First-principles data

crystal & symmetry & system & theory & result \\
\hline
orthorhombic Li$_3$GaSiO$_5$ & No. 33 & - & r2SCAN meta-GGA & largest longitudinal e 1.02 C/m²; largest longitudinal d 8.4 pC/N; largest shear d 10.7 pC/N; size of hydrostatic d 0.7 pC/N; largest longitudinal g 114 mV m/N; largest thickness coupling k2 9.1 % \\
TbCuSb2 & P4/nmm & - & r2SCAN meta-GGA & phonon energy below which half of the resistivity at 77 K lies 11 meV \\
MoSeS & P-6m2 & - & r2SCAN+rVV10 and r2SCAN & strongest infrared line 292 cm-1; strongest infrared line's intensity 47.2 km/mol; total infrared intensity 72.5 km/mol; highest polar longitudinal frequency 461 cm-1 \\
monoclinic In$_2$Te$_2$Se & No. 9 & - & r2SCAN and r2SCAN+rVV10 & electronic permittivity 8.08; ionic permittivity 4.35; refractive index 2.84; birefringence 0.084; reflectance below the gap 0.230; electronic polarisability 28.5 Å³ per formula unit \\
monoclinic Sr$_2$Mn$_2$SnO$_8$ & No. 12 & absolute temperature 600 K & r2SCAN+U & cubic forces at classical thermal displacements percent of harmonic 20; four phonon percent of heat carrying phonons scattering 5; tunnelling percent of conductivity 8 \\
orthorhombic perovskite terbium cobaltite & - & absolute temperature 300 K & r2SCAN+U & lattice thermal conductivity within one 100 nm grain (a) 5.9 W/(m K); lattice thermal conductivity within one 100 nm grain (b) 5.9 W/(m K); lattice thermal conductivity within one 100 nm grain (c) 5.5 W/(m K) \\
Sc3BO6 & Cmc21 & at 300 K & r2SCAN meta-GGA & frequency below which heat is carried in 100 nm grains (50%) 105 cm-1; frequency below which heat is carried in 100 nm grains (90%) 354 cm-1 \\
anosovite-type tantalum(V) nitride & - & - & r2SCAN meta-GGA & band gap at 300 K in r2SCAN 1.43 eV \\
LiNbO3-type zinc metagermanate & No. 161 & holes in the valence band & r2SCAN + spin-orbit coupling & Seebeck coefficient at 900 K (doping 1e+18 per cm³) 840 μV/K; Seebeck coefficient at 900 K (doping 1e+19 per cm³) 642 μV/K; Seebeck coefficient at 900 K (doping 1e+20 per cm³) 443 μV/K; Seebeck coefficient at 900 K (doping 1e+21 per cm³) 247 μV/K \\
monoclinic Bi$_2$Ge$_2$O$_7$ & No. 12 & electrons in the conduction band & HSE06 + spin-orbit coupling & Seebeck coefficient at 600 K (doping 1e+18 per cm³) -514 μV/K; Seebeck coefficient at 600 K (doping 1e+19 per cm³) -318 μV/K; Seebeck coefficient at 600 K (doping 1e+20 per cm³) -141 μV/K; Seebeck coefficient at 600 K (doping 1e+21 per cm³) -40 μV/K \\
rhombohedral MgSnF$_6$ (magnesium hexafluorostannate) & No. 148 & - & r2SCAN meta-GGA & isochoric specific heat at 298 K 0.632 J/(g K) \\
tetragonal GeVO$_4$ & No. 109 & absolute temperature 300 K & r2SCAN+U & frequency below which heat is carried in 100 nm grains (50%) 155 cm-1; frequency below which heat is carried in 100 nm grains (90%) 337 cm-1 \\
NbRuP & Pnma & electrons & HSE06 + spin-orbit coupling & Seebeck coefficient at 900 K (doping 1e+18 per cm³) -4 μV/K; Seebeck coefficient at 900 K (doping 1e+19 per cm³) -5 μV/K; Seebeck coefficient at 900 K (doping 1e+20 per cm³) -5 μV/K; Seebeck coefficient at 900 K (doping 1e+21 per cm³) -10 μV/K \\
orthorhombic ScSi$_3$ & No. 63 & - & r2SCAN meta-GGA & plasma energy 5.4 eV; root mean square Fermi speed 0.78 ×10⁶ m/s; states of both spins at Fermi level 0.30 per eV per atom; electron phonon coupling lambda 0.47; transport electron phonon coupling 0.54; phonon energy below which half of the transport coupling lies 25 meV \\
Sr2PdPt2 & Immm & - & r2SCAN meta-GGA & plasma energy 3.3 eV; root mean square Fermi speed 0.48 ×10⁶ m/s; states of both spins at Fermi level 0.41 per eV per atom; electron phonon coupling lambda 0.33; transport electron phonon coupling 0.26; phonon energy below which half of the transport coupling lies 10 meV \\
orthorhombic CaMg$_3$O$_4$ & No. 47 & - & r2SCAN meta-GGA & static dielectric constant 17 \\